Simulation summary

When KLiSi10O21 in P2/c is calculated with r²SCAN, the net moment is 0.00 μB per atom.
When La4Ti3O12 in R-3 is calculated with HSE06, the net moment is 0.00 μB per atom.
When tetragonal Ca5Cu4AuN5 in P42/m, tetragonal is calculated with r²SCAN, the density is 5.12 g/cm³, the energy above competing phases is 29 meV/atom and the cohesive energy is 4.20 eV/atom.
We ran a fit to the RPA's screening (on r2SCAN's bands) on monoclinic K8Zn4Ge4O15(O2) in P21, monoclinic and found that its inverse range of the screening is 1.35 Å⁻¹.
We ran r²SCAN on the (110) surface plane of monoclinic CaAlTaO5 in P21/c, monoclinic (against: SiC) (remark: about 0.8 eV more on a face of like energy) and found that its semilocal ionisation energy is 6.92 eV and its semilocal electron affinity is 2.43 eV.
We ran r2SCAN+rVV10 on Ga3Te2Se in Cmcm and found that its bulk modulus is 27 GPa.
We ran r²SCAN on orthorhombic Ag3Sn in Amm2, orthorhombic and found that its net moment is 0.00 μB per atom.
We ran r²SCAN on trigonal BiTiRuO6 in P312, trigonal and found that its density is 6.62 g/cm³, its energy above competing phases is -3 meV/atom and its cohesive energy is 5.26 eV/atom.